DFT results

HSE06 run on trigonal YOF, Mg on the Y site (MgY) (remark: this charge state isn't settled) finished: shortest Mg–F separation, defect charge +3 = 1.98 Å, off-center displacement of Mg (charge state +3) = 0.66 Å